First-principles data

formula; symmetry; case; lab value; method; remark; ionization potential [eV]
Na2ScO6I; R-3; (11-20) surface, 8.2 Å film; -; DFT-r2SCAN; -; 6.50
Hf2ZrS4Se2; C2; sheet, 3 layers; -; DFT (LDA); -; 6.22
CrAlSe3; P2_1/m; atomically thin sheet, 1-layer; -; PBEsol+U+SOC; -; 5.63
baddeleyite-type TiO2; P21/c; (010) surface, 9.7 Å film; TiO2 (phase not stated): ionisation energy 7.3 eV; DFT-PBEsol; -; 4.17
MgSnGe2O6; R3; atomically thin sheet, 2 ML; -; DFT-HSE06; doubtful; 6.53
Ba4BiI5(100) surface; Immm; slab thickness = 10.3 Å; -; HSE12s; -; 3.50
Ca2ZnNAs; P21/m; (100) surface, 6.3 Å film; -; SOGGA; -; 2.31
Ag2HgGeS2Te2(110) surface; Fmm2; slab thickness = 12.0 Å; -; DFT (LDA); -; 5.51